Simulation summary

* freestanding (011)-oriented HfO2 thin film 4 cation layers thick, cut from the ferroelectric orthorhombic Pca2_1 phase, P along c, adsorption of 1 OH⁻ on the P+ surface and 1 H⁺ on the P− surface per 37 Å²: HSE06 on r²SCAN+rVV10 geometries (remark: this method missed its lab check; sensitive to the arrangement of H; the k-mesh can miss a band edge) E_vac − E_VBM(bulk) at the positive polar surface 8.17 eV, E_vac − E_VBM(bulk) at the negative polar surface 6.88 eV